- tungsten disilicide (I4/mmm, tetragonal), vacancy-assisted nickel migration, on W's site, paired with a vacancy of W: DFT-r2SCAN (remark: not checked against measurements; may not be converged with the cell's size) E<sub>b</sub>(solute–vacancy), with E<sub>b</sub> > 0 for attraction 0.29 eV